Calculated properties

| Compound | Case | Method | Remark | Result |
|---|---|---|---|---|
| dicobalt hexacarbonyl tert-butylacetylene adsorbed on bare Ti(0001) | coverage 0.84 per nm², intact | r²SCAN+rVV10 | partly dissociated, with a bond stretched by over 18%; may include a change of the slab's magnetic state; the slab's magnetism is unchecked; the slab's magnetism is probably much exaggerated; at best metastable, as a reacted form is lower in r2SCAN+rVV10 | change in surface work function due to the adsorbate 0.43 eV; absolute Hirshfeld spin moment of the adsorbate 0.18 μB |
| m-zirconium(IV) oxide | Si replacing Zr adjacent to a vacancy on the O sublattice (SiZr–VO), charge 0, on the O site with 3 Zr at 2.05 to 2.16 Å, atom: Zr with 6 O at 2.02 to 2.18 Å, 2.2 Å from the defect | PBEsol ΔSCF on r²SCAN geometries | such values missed their lab check, which had only other elements | Zr 3d binding energy shift with respect to the pristine bulk 0.09 eV |
| wurtzite-type Zn$_{0.67}$Mg$_{0.33}$O(0001) capacitor with Rh-terminated RhAl(001) electrodes at zero bias | t = 8 cation layers, ordered zigzag chains of minority cations, RhAl (CsCl type) strained to film, monodomain, abrupt interfaces | PBEsol on r²SCAN+rVV10 geometries | the same calculation in HSE06 missed its lab check; the electrode is strained by up to 5.8%; a band edge may be pinned at the Fermi level | conduction-band offset from the electrode Fermi level (P away from the interface) -0.02 eV; electron Schottky barrier height with polarization pointing toward the interface 0.26 eV; hole barrier height for polarization directed away from the interface 1.64 eV; E$_F$ − E$_V$ at the interface that the polarisation points towards 1.36 eV |
| gaseous PCl2(NHMe) | name: dichloro(methylamino)phosphine | G0W0@ωB97X-D3(BJ)//ωB97X-D3(BJ) | - | binding energy of the occupied level numbered 1 from the HOMO, degenerate sets counted once 10.0 eV; binding energy of the occupied level numbered 2 from the HOMO, degenerate sets counted once 10.3 eV; binding energy of the occupied level numbered 3 from the HOMO, degenerate sets counted once 11.3 eV; binding energy of the occupied level numbered 4 from the HOMO, degenerate sets counted once 11.9 eV; binding energy of the occupied level numbered 5 from the HOMO, degenerate sets counted once 12.2 eV; binding energy of the occupied level numbered 6 from the HOMO, degenerate sets counted once 13.1 eV |
| O vacancy with 2 La in place of 2 Hf beside it near the interface of orthorhombic HfO2(100) on amorphous SiO2 | 0.3 Å deep in the o-phase HfO$_2$, relative to interface 1 | r2SCAN | one site in one model; a metastable level in HSE06; the same calculation in HSE06 missed its lab check | trap level E$_t$(+1/0) referenced to E$_V$ of orthorhombic HfO$_2$ 0.44 eV; trap level E$_t$(0/-1) referenced to E$_V$ of orthorhombic HfO$_2$ 3.97 eV; trap level E$_t$(-1/-2) referenced to E$_V$ of orthorhombic HfO$_2$ 3.99 eV |
| the gas-phase oxidative addition RhCl3 + H2S → RhH(SH)Cl3 | - | transition-state theory with Eckart tunneling on r²SCAN-D4//ωB97X-D3(BJ) | the same calculation in ωB97M-V missed its lab check on rates; a ground state's spin is unsure; needs a change of spin, so may be far slower; another path, which needs no crossing of spins, may set the rate; may be far slower at low pressure | log10(k$_∞$/cm³ molecule⁻¹ s⁻¹) at 100 °C on the triplet surface -9.4; log10(k$_∞$/cm³ molecule⁻¹ s⁻¹) at 200 °C on the triplet surface -9.4; log10(k$_∞$/cm³ molecule⁻¹ s⁻¹) at 300 °C on the triplet surface -9.4; log10(k$_∞$/cm³ molecule⁻¹ s⁻¹) at 400 °C on the triplet surface -9.6 |
| the gas-phase abstraction Rh(EtCp)(cod) + H → Rh(cyclo[C(CHCH3)CHCHCHCH])(cod) + H2 | cod: 1,5-cyclooctadiene | ωB97M-V//ωB97X-D3(BJ) | this method missed its lab check on activation energies | activation enthalpy at 298 K relative to the separated reactants on the doublet surface 16.3 kJ/mol |
| Mo Σ5 (001) twist GB (bcc) with Cr | solute on the Mo site 0.4 Å away from the interface plane, boundary area of 0.99 nm² per solute atom | r2SCAN | this method missed its lab check | E$_{seg}$ relative to a substitutional site in bulk Mo (negative if bound) -0.43 eV |
| Ru(0001), with a quarter layer of O in hcp hollows (2×2) | band of the symmetric Si-C stretch of CH3 bonded to Si (one mode per cell) at the reacting site after the step SiMe3(NMe2) → SiMe3* + NMe2*, 1.0 nm² cell | rev-vdW-DF2 | the product may have lower forms | average length of the stretching bonds 1.871 Å |
| amorphous mixed oxide of indium, gallium and zinc in the atomic proportions 1:1:2 | O atom (bonded to 1 In and 2 Zn; 2.89 Å from the defect) at interstitial H (charge +1; as a hydroxyl; nearest metals Zn at 2.5 Å, Zn at 2.5 Å, In at 2.7 Å, In at 2.7 Å and In at 2.7 Å) | HSE06 on r²SCAN geometries | such values missed their lab check; a learned potential made the glass; includes a lasting rearrangement of the glass | ¹⁷O QCC (C_Q) 5.71 MHz |
| substrate-free Hf$_{0.5}$Zr$_{0.5}$O$_2$ film with a thickness of 4 cation layers, cut parallel to the (101) plane of the polar Pca21 crystal | polar axis along c, alternating Hf and Zr planes, 1 OH⁻ adsorbed on the positive surface and 1 H⁺ on the negative surface per 37 Å² cell | HSE06 on r²SCAN+rVV10 geometries | not checked against measurements; sensitive to the arrangement of H; the k-mesh can miss a band edge | electron affinity (EA) based on the bulk conduction band edge, on the face with positive polarisation charge 1.46 eV; electron affinity (EA) based on the bulk conduction band edge, on the face with negative polarisation charge 1.60 eV |
| a parallel bilayer of CdI2 in AbC BcA stacking | sites lettered from the bottom, anions in capitals | r²SCAN+rVV10 | - | interlayer distance between facing atomic planes 3.509 Å; rigid-layer shear mode frequency 11.0 1/cm; interlayer breathing frequency ω$_{LB}$ in the rigid-layer model 22.0 1/cm |
| Pmc21 MgZnO$_2$ doped with 1.3×10^21 cm^-3 Hf on Mg sites (6.25% substitution) | ordered alloy, neutral dopants in a periodic supercell, undoped r2SCAN lattice parameters, without SOC | HSE06 on r²SCAN geometries | not checked against measurements | E$_F$ − E$_C$ (undoped host with the same number of electrons in jellium) 1.690 eV |
| α-cristobalite SiO$_2$(101) surface with 4.9 single silanol groups per nm² | band of the symmetric C-H stretch of CH3 bonded to C (2 modes per cell) at the reacting site after the step O-HfCl3* + iPrOH → O-HfCl2(OiPr)* + HCl (earlier: HfCl4 binds at O-H and loses Cl as HCl), 1.6 nm² surface cell | rev-vdW-DF2 | not checked against measurements; the product may have lower forms | IR intensity per cell with the field normal to the surface 4.1 km/mol |
| Rh(CH$_2$CHCH$_2$)(CO)$_2$* + H* → Rh(CO)$_2$* + CH$_3$CHCH$_2$* on Rh(211) (11.2 H/nm² precoverage) | supercell area of 1.07 nm² | optB88-vdW//rev-vdW-DF2 | the same calculation in rev-vdW-DF2 missed its lab check on clean surfaces' barriers; the layer rearranges into a higher form than its reference, and a lower one may exist; the barrier may be too low, as DFT didn't follow the whole path; DFT didn't follow the whole path | E$_a$ relative to separately adsorbed reactants 0.84 eV |
| Cl-passivated 2×1 Si(100) surface with each dimer atom capped by a single Cl | one impact of a neutral 25 eV Cl atom, incident at 0° to the surface normal, trajectory 1.91 Å and 0.14 Å from two Si atoms at 1.2 Å and 2.5 Å below the top respectively, 0 K slab, depth zero at the host's highest atom and increasing inward | r²SCAN molecular dynamics | one trajectory, not a mean | projectile kinetic energy at 33.3 fs 25.40 eV; projectile kinetic energy at 38.6 fs 25.27 eV; projectile kinetic energy at 51.7 fs 6.16 eV; projectile kinetic energy at 90.5 fs 0.25 eV; projectile kinetic energy at 257.4 fs 0.05 eV; projectile kinetic energy at 383.4 fs 0.66 eV |
| sapphire (aluminum(III) oxide) | Si replacing Al adjacent to an interstitial H atom (Si$_\text{Al}$–H$_\text{i}$), spin state with total moment 1 μB for defect charge -1 and 0 μB for defect charge -2, metastable form of the defect at charge -1 | r²SCAN + one-dimensional multiphonon theory with HSE06 coupling | it has rearranged away from the named sites; such values missed their lab check badly, and real capture can be far faster | σ$_n$ (direct multiphonon, 300 K, q = -1) 1.8e-16 cm² |
| protonolysis reaction SiH$_2$FI(g) + HF(g) → SiH$_2$F$_2$(g) + HI(g) | - | transition-state theory with Eckart tunneling on r²SCAN-D4//ωB97X-D3(BJ) | the same calculation in ωB97M-V missed its lab check on rates | log10(k$_∞$/cm³ molecule⁻¹ s⁻¹) at 100 °C -23.5; log10(k$_∞$/cm³ molecule⁻¹ s⁻¹) at 200 °C -21.3; log10(k$_∞$/cm³ molecule⁻¹ s⁻¹) at 300 °C -19.8; log10(k$_∞$/cm³ molecule⁻¹ s⁻¹) at 400 °C -18.7 |
| gas-phase reaction of CpMo(CO)2(allyl) with AlH(CH$_3$)$_2$ to give CpMo(CO)2H and Al(CH$_2$CHCH$_2$)(CH$_3$)$_2$ | - | PBE0-D3(BJ)//ωB97X-D3(BJ) | not checked against measurements | enthalpy of reaction at 298 K 131.7 kJ/mol |
| Ga$_2$O$_3$ in the amorphous phase | O atom (bonded to 3 Ga; 3.22 Å from the defect) at an O vacancy (charge +2; the missing O was bonded to 3 Ga; nearest metals Ga at 1.9 Å, Ga at 2.2 Å, Ga at 2.9 Å, Ga at 3.0 Å and Ga at 3.2 Å) | r2SCAN | not checked against measurements; a learned potential made the glass; includes a lasting rearrangement of the glass; without the cell's charged background, about 0.2 eV higher per unit of positive charge; with the core hole its sign may differ | initial-state O 1s binding energy relative to the average for oxygen in the defect-free film 0.84 eV; initial-state O 1s core-level binding energy shift relative to the same atom in the defect-free structure 0.12 eV |
| reaction MoH2Cp2* → MoHCp2* + H* on Si-terminated tetragonal MoSi2(112) precovered with 3.0 (Cp) per nm² | supercell area of 1.65 nm² | rev-vdW-DF2 | this method missed its lab check on clean surfaces' barriers; the search may have missed a lower arrangement of the layer | E$_a$ from the adsorbed reactant 0.67 eV |
| clean (100) facet of MgO | etch step COF2(g) → COF (on 1 Mg and 1 O) + F (on 2 Mg), with the surface's Mg-O parted (COF2 breaking its C-F bond), cell area 1.41 nm² | r²SCAN+rVV10 | not checked against measurements; a lower path may exist; the path starts from an adduct; the saddle covers only a later part of the step; the saddle may be that of another motion | forward barrier from the starting geometry of the path 0.76 eV; E(TS) − E(separated reactants) -0.78 eV |
| F on O's site in amorphous In-Ga-Zn oxide (In:Ga:Zn = 2:1:3) | charge +1, as a fluoride ion, with F bonded to In at 2.08 Å, In at 2.20 Å | r2SCAN | a learned potential made the glass | highest harmonic wavenumber of the defect with the host atoms frozen 450 1/cm; q$_{Bader}$ of that F -0.79 e |
| AlSb:Ge (F-43m, N_Ge = 5.4×10²⁰ cm⁻³, 3.12% of Sb sites) | periodically arranged neutral impurities, cell dimensions from r2SCAN+rVV10 for the undoped crystal, no spin-orbit interaction | LAK on r²SCAN geometries | not checked against measurements | p/N$_A$ 1 |